Computed values

At the mBEEF level, the neutral Mn_{V} defect (next to 1 Cr, 4 Mn and 9 V) in CrMnV4 [P4/mmm, No. 123] (24-atom cell, chemical potentials of the pure elements) (remark: doubtful: it includes the strain energy of another functional's geometry) shows a formation energy of 0.64 eV. At the PBEsol level, ordered Mg0.5Cd0.25Zn0.25O [P3m1, No. 156] shows a lowest zone-center optical phonon frequency (negative if imaginary) of 49.15 cm^-1.